Computed values

Within HSE06 on r²SCAN geometries, a Zn atom (bonded to 4 O; 3.52 Å from the defect) at interstitial H (charge -1; as a hydroxyl; nearest metals Zn at 2.0 Å, Zn at 2.3 Å, Zn at 2.5 Å, Zn at 2.5 Å and Zn at 2.8 Å) in amorphous oxide of In and Zn in the atomic ratio 1:5 (remark: such values missed their lab check; a learned potential made the glass; it may ionize in a larger cell; metals trap two of the electrons, and in HSE06 such forms are almost never as stable as charge +1; the sign means little, as η is near 1) is found to have a C_Q(⁶⁷Zn) of 19.0 MHz.

Within LAK on r²SCAN geometries, an O atom (bonded to 2 In and 1 Ga at 1.92 to 2.15 Å) in amorphous oxide of In and Ga in the atomic ratio 1:2 (defect-free, quenched sample 7) (remark: such values missed their lab check; a learned potential made the glass) is found to have an oxygen-17 quadrupolar coupling C_Q of 3.94 MHz.

Within ωB97X-D3(BJ), the transition structure for gas-phase silyl-group transfer between WO₂Cl₂ and SiHCl₃ to form WO₂(SiCl₃)Cl and HCl (singlet path) is found to have an imaginary frequency ν‡ (absolute value) of 628 cm-1, a r(W–H) for the extra bond linking the two reactants of 2.02 Å, a W–H Mayer BO (additional inter-reactant bond) of 0.18 and a sum of Hirshfeld atomic charges Σq over the fragment from reactant 1 of -0.08 e.

A Si vacancy (VSi) in zirconium(IV) silicate (space group I4₁/amd, #141) (net spin 0 μB at charge -2 and 1 μB at charge -3, in a metastable form at charge -2) was studied in DD-r²SCAN (remark: one charge is never the lowest (negative U); a lower electronic state was found; such values missed their lab check), where its photon energy of vertical emission on electron capture at charge -2, if radiative equals 0.13 eV and its E_opt (vertical), hole photoionization to the valence band from charge -2 equals 7.55 eV.

Within RPBE, an C atom replacing Si at the coincident-lattice interface between orthorhombic Pnma NiSi(010) and TaN(0001) of WC structure type with Ta termination (one solute atom per 1.42 nm², matched at 5:19 surface cells, rotated by 7.4°, TaN strained by 3.5% and -3%) (remark: the same calculation in r2SCAN missed its lab check; an idealized interface, with no sites tried inside the TaN; the conductor would break within itself first) is found to have a Rice-Wang change in work of separation per solute atom, solute on the TaN fracture surface (negative if embrittling) of -0.91 eV.

The reaction O-H* + O-Mg(C5H5)* → (O)2Mg* + CpH (later ligand exchange; following O-H* + MgCp2 → O-Mg(C5H5)* + CpH; the grafted Mg is bonded to two O and one OH of the surface) on hydroxylated HfO₂(001) of the monoclinic phase, with 7.6 bridging OH groups per nm² (1.06 nm² cell) was studied in RPBE//r²SCAN+rVV10 (remark: r2SCAN+rVV10 missed its lab check on barriers), where its reaction barrier equals 1.19 eV and its backward activation energy from the adsorbed product complex equals 0.21 eV.

Within DD-PBE0 on HSE06 geometries, a complex of a Si-on-C antisite defect and an O interstitial (Si(C)–Oᵢ) in 4H-carborundum (space group P6₃mc, #186) (4H polytype, charge -1, spin 1/2, on the hexagonal site of C, about Cs symmetry, nucleus: Si with 1 O at 1.82 Å, 3 C at 1.89 to 1.90 Å and 1 Si at 2.24 Å, 2.24 Å from the atom with the most spin) (remark: this charge is never the stable one) is found to have an integrated spin magnetization in the atom's Voronoi volume of 0.154 electrons.

the aqueous half-reaction [Cu(C6H5N3)2(H2O)4]²⁺ + e⁻ ⇌ [Cu(C6H5N3)2(H2O)]⁺ + 3 H2O (ligand, in any protonation state: benzotriazole) was studied in LC-ωPBE-D3(BJ)/SMD//B3LYP-D4 with no outer waters and a literature proton hydration energy (remark: the same calculation in ωB97M-V/SMD missed its lab check; the method's mean absolute error on like measurements is 0.44 V), where its standard electrode potential relative to the standard hydrogen electrode (SHE) equals 0.94 V.